First-principles data

| formula | symmetry | case | method | remark | result |
|---|---|---|---|---|---|
| AlB5P5As | Pm, #6 | - | PET-OMat-S (machine-learned potential) | - | enthalpy of formation -0.2 eV atom⁻¹ |
| MnFePt | Imm2, #44 | - | DFT (r2SCAN) | not the ground state | magnetic moment per atom 2.4 μ_B/atom |
| Ni3Zn3Si | R-3m, #166 | - | rev-vdW-DF2 | doubtful | DOS within ~0.2 eV of E_F 0.507 states/eV per atom |
| InAlGa2TeSe3 | Cm, #8 | - | HSE06+D3(BJ) | - | enthalpy of formation -0.6 eV atom⁻¹ |
| Ca6ZrSe8 | Fm-3m, #225 | (001)-plane biaxial strain: -0.75% | DFT (r2SCAN) | - | wavenumber of the lowest-lying optical phonon at the Brillouin zone centre (negative if imaginary) 77.56 1/cm |
| ordered Mg0.25Cd0.75Te | P3m1, #156 | - | GW (G₀W₀@PBE) | - | calculated energy band gap 1.8 eV |
| GaAlB2P4 | Pm, #6 | (100)-plane biaxial strain: -1.6% | MGGAC | - | calculated smallest direct gap 1.065 eV |
| HgSn | Pm-3m, #221 | - | DFT (r2SCAN) | without LO-TO splitting | highest optical phonon frequency at Γ 63 1/cm |